Simulation summary

Crystal, Space group, Theory, Mean atomic volume [Å3/atom]
La17GdO24Cl6, P1, DFT-r2SCAN, 20.0
orthorhombic B1 Ge1 Li3 O5, Pna2_1, DFT-r2SCAN, 8.9
monoclinic Al1 Ca1 Mn1 O4, Pc, r²SCAN+U, 10.1
Pd3Cu3Zn2Al4, P-3m1, DFT-r2SCAN, 13.5